First-principles data

Crystal; Space group; System; Method; Result; observed
ZnAl5; P63/mmc; -; DFT (PBEsol); compression modulus 84 GPa; -
MnIr4Ga6Ge2; I4122; -; r2SCAN meta-GGA; calculated band gap 0.0 eV; -
Li6Mg2GeS6; R-3; -; r2SCAN meta-GGA; atomic volume 17 Å^3/atom; -
CrHfSbO6; P-31c; temperature: 300; HSE06 hybrid DFT; "Γ_4ph/Γ_total of heat-carrying modes (300 K, BTE, HSE06) 2.6 %; phonon mean free path at which the normalized cumulative κ_L reaches 0.5 (BTE with HSE06, T = 300 K) 128.1 nm"; -
NaAgIn2Se2S2; R-3m; -; r2SCAN meta-GGA; atomic volume 22 Å^3/atom; -
calcium (Ca); I4/mmm; -; phonons alone in r2SCAN, at 300 K; electronic mean free path ℓ at T = 300 K calculated with r²SCAN 15.7 nm; -
Sc6S5; C2/m; -; r2SCAN meta-GGA; "clean-limit London penetration depth (r2SCAN, with any spin-orbit correction) 94 nm; coherence length ξ of the defect-free superconductor from r2SCAN, with any correction for spin-orbit interaction 2047 nm; λ_ep⟨(ħω)²⟩ in r²SCAN, including any correction for spin–orbit coupling 234 meV²; logarithmic moment ω_log of the Eliashberg spectral function at the r2SCAN level, after any spin-orbit correction 21.5 meV"; -
K6NaCaSc(CN2)6; R3m; -; HSE06 hybrid DFT; calculated band gap 4.7 eV; -
gallium nitride (GaN); Pm-3n; -; r2SCAN meta-GGA; formation energy -0.5 eV atom⁻¹; GaN (P63mc): formation enthalpy = -37.7 kcal/mol (standard heat of formation extracted from N2 equilibrium pressure curve, equilibrium N2 pressure)
Lu2ZrN3; I4/mmm; spin-orbit: if heavy; the bands' velocities (r2SCAN, with PBEsol's spin-orbit correction); r2SCAN plasma energy including any spin-orbit correction 5.52 eV; -
Ti2GaGe3; C2; -; r2SCAN meta-GGA; formation energy -0.4 eV atom⁻¹; -
Ga2Si2O7; C2/c; -; r2SCAN meta-GGA; atomic volume 11 Å^3/atom; -
ZnB2O4; I-4; -; r2SCAN meta-GGA; calculated minimum direct energy gap 6.03 eV; -
ZnGa3ON3; R3m; -; r2SCAN meta-GGA; formation energy -0.9 eV atom⁻¹; -
ZnGa2GeN4; P-42m; temperature: 300, grain: 20; r2SCAN meta-GGA; "LTC in the direction of easiest heat flow at 300 K from the phonon Boltzmann equation at the r2SCAN level 92.69 W/m-K; isotopically pure average lattice thermal conductivity at 300 K (r2SCAN, BTE) 106.00 W/m-K; four-phonon scattering fraction for heat-carrying modes at 300 K from the Boltzmann transport equation with r2SCAN 3.5 %; thermal-conductivity-weighted median phonon mean free path at 300 K from r2SCAN BTE calculations 276.4 nm; a-axis lattice thermal conductivity at 300 K (r2SCAN, phonon BTE) 88.67 W/m-K; κ_ph(300 K) parallel to b from the Peierls–Boltzmann equation at the r²SCAN level 88.67 W/m-K"; -
BaSrMg2Zn2P4; P-3m1; -; r2SCAN+rVV10; atomic volume 22 Å^3/atom; -